Computed values

Q: What does r2SCAN+rVV10 give for P63/mmc Mg(10-11) on R-3c InBO3(10-14) (remark: this method failed a lab check: work of separation)?
A: The work of separation (WoS) is 1.88 J m-2.

Q: What does r2SCAN+rVV10 give for P63/mmc Sm(0001) on R3c LiTaO3(11-20) (remark: this method failed a lab check: work of separation)?
A: The work of separation (WoS) is 2.21 J m-2.

Task: estimate the r2SCAN+rVV10 result for the MoSi-terminated Mo3Si(001)–Ti(0001) interface (remark: this method failed its lab check).
Answer: interfacial cleavage energy 4.71 J m-2, effective work of adhesion min(W_sep, 2γ_metal) 4.71 J m-2 and θc 16 deg

Task: estimate the r2SCAN+rVV10 result for Pb3O4(100)/Mg3P2(110).
Answer: work of separation (WoS) 1.44 J m-2, shortest interatomic distance across the interface 1.69 Å and dipole potential step across the interface -0.09 eV

Q: What does r2SCAN+rVV10 give for YB4(100)/InSe(0001) (P-6m2) (remark: this method failed a lab check: work of separation)?
A: The work of separation (WoS) is 1.12 J m-2.

Q: What does r2SCAN+rVV10 give for TaN(10-10) (P-62m)/CuGaTe2(103) (remark: this method failed a lab check: work of separation)?
A: The work of separation (WoS) is 2.24 J m-2.

Task: estimate the r2SCAN+rVV10 result for Fm-3m TaN(100) on Pm-3m SrTiO3(100) (remark: this method failed a lab check: work of separation).
Answer: work of separation (WoS) 1.95 J m-2

Q: What does r2SCAN+rVV10 give for Ti3AlC(100)/InAs(110) (remark: this method failed a lab check: work of separation)?
A: The work of separation (WoS) is 1.83 J m-2.

Task: estimate the r2SCAN+rVV10 result for MgV2O6(10-1)/GeS(100).
Answer: work of separation (WoS) 0.47 J m-2, shortest interatomic distance across the interface 2.78 Å and dipole potential step across the interface 0.36 eV

Q: What does r2SCAN+rVV10 give for hexagonal Si3N4(10-10)/AlAs(110)?
A: The work of separation (WoS) is 1.76 J m-2, the shortest interatomic distance across the interface is 1.85 Å and the dipole potential step across the interface is 1.75 eV.

Q: What does r2SCAN+rVV10 give for Bi2OS2(001)/rhombohedral BaTiO3(11-20)?
A: The work of separation (WoS) is 0.58 J m-2, the shortest interatomic distance across the interface is 2.59 Å and the dipole potential step across the interface is 0.68 eV.

Q: What does r2SCAN+rVV10 give for the rutile-type SiO2(100)–Zn(0001) interface (remark: this method failed a lab check: a work of adhesion's change between two substrates)?
A: The interfacial cleavage energy is 0.30 J m-2, the effective work of adhesion min(W_sep, 2γ_metal) is 0.30 J m-2 and the θc is 119 deg.